Calculated properties

PtGeSe₄ in C2/m; r²SCAN+rVV10 and r²SCAN; frequency of the most intense IR-active phonon 160 cm-1; integrated IR intensity (strongest peak) 282 km/mol; total infrared intensity 1042 km/mol; wavenumber of the highest-lying longitudinal polar phonon 257 cm-1
Cs₂LiPO₄ in Cmc2₁; r2SCAN meta-GGA; frequency of the most intense IR-active phonon 1008 cm-1; integrated IR intensity (strongest peak) 813 km/mol; total infrared intensity 3792 km/mol; wavenumber of the highest-lying longitudinal polar phonon 1065 cm-1
HfTiO4 in I41md; r2SCAN meta-GGA; frequency of the most intense IR-active phonon 209 cm-1; integrated IR intensity (strongest peak) 3284 km/mol; total infrared intensity 10885 km/mol; wavenumber of the highest-lying longitudinal polar phonon 759 cm-1
GaSb₃(PO₄)₆ in R3; r2SCAN meta-GGA; frequency of the most intense IR-active phonon 1003 cm-1; integrated IR intensity (strongest peak) 7754 km/mol; total infrared intensity 28549 km/mol; wavenumber of the highest-lying longitudinal polar phonon 1324 cm-1
BaPr2Ti3O10 in Cmcm; r2SCAN meta-GGA; frequency of the most intense IR-active phonon 182 cm-1; integrated IR intensity (strongest peak) 4260 km/mol; total infrared intensity 24045 km/mol; wavenumber of the highest-lying longitudinal polar phonon 879 cm-1
YBiNi2O6 in R3; r²SCAN+U and HSE06; frequency of the most intense IR-active phonon 428 cm-1; integrated IR intensity (strongest peak) 1479 km/mol; total infrared intensity 6329 km/mol; wavenumber of the highest-lying longitudinal polar phonon 615 cm-1
BaAg₂F₈ in I4̄; r2SCAN meta-GGA; frequency of the most intense IR-active phonon 579 cm-1; integrated IR intensity (strongest peak) 840 km/mol; total infrared intensity 1827 km/mol; wavenumber of the highest-lying longitudinal polar phonon 637 cm-1
CaFe2O4-type strontium indate; r2SCAN meta-GGA; frequency of the most intense IR-active phonon 316 cm-1; integrated IR intensity (strongest peak) 1311 km/mol; total infrared intensity 4552 km/mol; wavenumber of the highest-lying longitudinal polar phonon 607 cm-1
Sr₆ScGa(BO₃)₆ in R3̄; r2SCAN meta-GGA; frequency of the most intense IR-active phonon 1208 cm-1; integrated IR intensity (strongest peak) 6854 km/mol; total infrared intensity 24157 km/mol; wavenumber of the highest-lying longitudinal polar phonon 1346 cm-1
SrLaAgSe₂S in Cmcm; r²SCAN+rVV10 and r²SCAN; frequency of the most intense IR-active phonon 133 cm-1; integrated IR intensity (strongest peak) 366 km/mol; total infrared intensity 1606 km/mol; wavenumber of the highest-lying longitudinal polar phonon 256 cm-1
BaB₂S₆ in Cmce; r2SCAN meta-GGA; frequency of the most intense IR-active phonon 626 cm-1; integrated IR intensity (strongest peak) 986 km/mol; total infrared intensity 2321 km/mol; wavenumber of the highest-lying longitudinal polar phonon 711 cm-1
AlW₃O₈ in P1̄; r²SCAN+U and PBEsol+U; frequency of the most intense IR-active phonon 553 cm-1; integrated IR intensity (strongest peak) 1956 km/mol; total infrared intensity 14836 km/mol; wavenumber of the highest-lying longitudinal polar phonon 837 cm-1